Computed values

formula  system  method  remark  s-channel spin population in the atom's projector augmented-wave sphere [electrons]  l = 1 projected spin population in the atom's PAW augmentation sphere [electrons]  atomic d spin population ρ_d within the PAW radius [electrons]
amorphous InGaZnO4 of low density (5.53 g/cm³)  In atom (neighbours O at 2.14, 2.19, 2.19, 2.23, 2.32 and 2.33 Å; nearest metal Zn at 3.04 Å; 4.88 Å from the defect) at an O vacancy (charge +1; the missing O was bonded to 3 In; nearest metals In at 1.9 Å, In at 2.0 Å, In at 2.6 Å, Ga at 2.9 Å and In at 3.1 Å)  LAK on r2SCAN geometries  a learned potential made the glass; this form is never the stable one in HSE06  0.003  0.001  0.001